RPBE run on H at the symmetric [1-100] tilt grain boundary with (11-23) boundary plane in hcp Ru, one solute atom per 0.83 nm² (remark: the same calculation in r2SCAN missed its lab check) finished: solute binding energy at the most stable site relative to an interstitial site in bulk Ru, negative if bound = -0.19 eV